We ran PBEsol ΔSCF on r2SCAN+rVV10 geometries on a surface Hf atom (bonded to 6 O, and to Cl of the adsorbate; 3.1 Å below the adsorbate-free surface's top heavy atom) beside the adsorbed product of the step O-H* + TaCl5 → O-TaCl4* + HCl on OH-terminated amorphous HfO2 (6.7 OH nm⁻²) (coverage 0.84 per nm²) (remark: its lab check passed, but had no case like this; one small patch, and a learned potential made the glass; the product may have lower forms; less sure for a transition metal in a compound) and found that its Hf 4f7/2 relative binding energy (substrate line set to zero) is 0.48 eV.